Simulation summary

Ba3ZnP2S [P4/mmm] (at 1.5 GPa) was studied in PBE, where its volumetric strain equals -3.918 %.
Within PBEsol, NaAuSe [P4/nmm] is found to have an incompressibility of 44 GPa.
rock-salt BaTe [Fm-3m] was studied in GW (G0W0@PBE), where its calculated bandgap equals 2.55 eV.
Within PBE, ordered CdS0.75Se0.25 [C2/m] (-1% biaxial strain in the (001) plane) is found to have a cell volume per atom of 21.3 Å^3/atom.